DFT results

When ordered In0.6Al0.4P [C2/m] (ε_biax = -2.4% in the (001) plane) is calculated with DFT-r2SCAN, the DOS within ~0.2 eV of E_F is 0.353 states/eV per atom, the E(ε) − E(0) is 12.66 meV atom⁻¹ and the average of the two in-plane principal stresses (tension taken as positive) is -4.592 GPa. When TaW6Nb [P4/mmm] is calculated with DFT-r2SCAN, the elastic stiffness constant C33 is 496.3 GPa, the elastic stiffness constant C44 is 108.7 GPa, the Voigt-Reuss-Hill Poisson ratio ν_VRH is 0.308, the longitudinal wave velocity of the polycrystalline aggregate is 5.096 km/s, the transverse sound velocity v_t of the polycrystalline aggregate is 2.683 km/s and the Debye temperature Θ_D from the average sound velocity is 352.2 K. When HfZr2In intermetallic [P4/mmm] is calculated with OFR2, the cell volume per atom is 21.5 A^3/atom. We ran mTASK on lithium strontium niobium oxide (Li2SrNb2O7) [I4/mmm] (ε_biax = -1% in the (001) plane) and found that its calculated band gap E_g is 2.65 eV. We ran AM05 on PdPb intermetallic [Cmcm] and found that its elastic stiffness constant C13 is 73.78 GPa, its elastic stiffness constant C33 is 149.8 GPa, its elastic stiffness constant C44 is 42.31 GPa, its Voigt-Reuss-Hill Poisson ratio ν_VRH is 0.385, its longitudinal wave velocity of the polycrystalline aggregate is 3.205 km/s and its transverse sound velocity v_t of the polycrystalline aggregate is 1.388 km/s. When Sc2BC2 [I4/mmm] is calculated with DFT-PBEsol, the minimum optical phonon frequency ω_min at the Γ point (imaginary modes negative) is 211.2 cm-1. We ran r²SCAN+rVV10 on calcium iron nickel silicide (CaFeNiSi2) [C2] and found that its cell volume per atom is 14.9 A^3/atom. When Mg2GdLi intermetallic [I4/mmm] (lattice fixed to that of Mg2GdAg) is calculated with PBEsol+U, the DOS within ~0.4 eV of E_F is 0.614 states/eV per atom and the maximum local spin moment is 7.393 Bohr magnetons. When TiV2Cr intermetallic [Immm] is calculated with AM05, the calculated band gap E_g is 0.00 eV. We ran DFT-r2SCAN on AgScInAl intermetallic [Pmmm] (ε_[010] = -1.5%, uniaxial) and found that its DOS within ~0.2 eV of E_F is 0.490 states/eV per atom, its Fermi velocity averaged over the Fermi surface is 6.553 10⁵ m/s, its E(ε) − E(0) is 1.553 meV atom⁻¹ and its σ_uniaxial (tensile > 0) is -1.585 GPa. We ran DFT-r2SCAN on SrBaP2F10 [Imm2] and found that its calculated lowest direct bandgap is 5.008 eV. When CdPbSSe [R-3m] (lattice fixed to that of PbHgSSe) is calculated with DFT-r2SCAN, the calculated band gap E_g is 0.83 eV.